Compound; Symmetry; System; Functional; Remark; Result
ThAu2In; -; (110)-oriented slab, ~12 Å thick, outermost Au replaced by Hg; DFT (PBEsol); -; "average nearest-neighbor distance ⟨d_NN⟩ 3.009 Å; geometric thickness (center to center of the outermost atoms) 10.88 Å; nearest-neighbour distance from a substitution site to the rest of the slab 3.052 Å"
CoPt2Ni3; Cm; (010) surface, 3.9 Å film; HSE06 hybrid DFT; -; E_vac − E_F 4.56 eV
CaTi2O4-type MgAl2O4; -; substitutional P on the Mg site, dopant: P, 10%; r2SCAN-L; -; "total spin moment per cell 1 μB; largest on-site spin moment 0.426 μB"
ZnAl2GeN4; I-42m; substitutional B on the Ge site, 1 of 5 replaced; r2SCAN meta-GGA; -; "lattice parameter a 4.431 Å; unit-cell parameter c 8.619 Å; ⟨d_NN⟩ (dopant site, 4-fold coordination) 1.625 Å; per-atom volume change ΔV/V_0 -2.564 %"
Mg2HfPt3; P-3m1; (10-10) surface plane, film 3.9 angstroms in thickness; SevenNet-l3i5 (machine-learned potential); -; γ_surf 1.38 J/m²
ordered MgS0.5Se0.5; I-42d; (110) surface plane, film 8.2 angstroms in thickness; PBEsol+D3; -; E_vac − E_CBM 3.16 eV
La3Pd; Cmcm; neutral vacancy on the Pd sublattice, supercell of 24 atoms; r2SCAN meta-GGA; -; average DOS within approximately ±0.4 eV of the Fermi level 1.330 states/eV per atom
NbOBrI2; C2; neutral vacancy on the Br sublattice, supercell of 30 atoms; HSE06+D3(BJ); doubtful: differences from other cells or methods may come from unequal k-meshes, smearings or other settings; largest on-site spin moment 0.379 μB
brownmillerite-type Sr2In2O5; -; substitutional S on the O site (site 1 of 3), 1 of 20 replaced; r2SCAN meta-GGA; -; "lattice parameter a 16.22 Å; lattice constant b 6.065 Å; unit-cell parameter c 5.884 Å; ⟨d_NN⟩ (dopant site, 2-fold coordination) 2.459 Å; per-atom volume change ΔV/V_0 2.458 %"
Ti2Rh; Cmcm; (001) surface plane, film 6.5 angstroms in thickness; r2SCAN+D3(BJ)-ATM; -; E_vac − E_F 4.37 eV
hexagonal Ti5Si3; -; substitutional vanadium on the Si site, 1 of 12 replaced; r2SCAN meta-GGA; -; "lattice parameter a 7.457 Å; unit-cell parameter c 5.127 Å; ⟨d_NN⟩ (dopant site, 11-fold coordination) 2.689 Å; per-atom volume change ΔV/V_0 0.590 %"
Rb4IrO4; I4/m; (100) surface, 16.3 Å film; r2SCAN meta-GGA; not the ground state; calculated bandgap energy 0.38 eV
MgZr6N; P-1; substitutional Ti on the Zr site (14-fold site), 1 of 18 replaced; HSE06 hybrid DFT; -; substitution energy 0.36 eV
Al2PSb; R3m; (11-20) surface, 6.2 Å film; HSE06 hybrid DFT; -; calculated smallest direct gap 0.631 eV
wurtzite-stannite MgCu2SiSe4; -; substitutional Be on the Cu site, 1 of 8 replaced; DFT (PBEsol); -; substitution energy 0.58 eV
ScGeTaO6; P4_2nm; -; r2SCAN+D3(BJ); -; volume per atom 10.9 Å^3/atom